DFT results

r²SCAN gives the sodium lutetium silver oxide NaLuAg6O8 (Pm-3, no. 200) (remark: the crystal is unstable) an energy cost of O2 loss of -0.81 eV per molecule.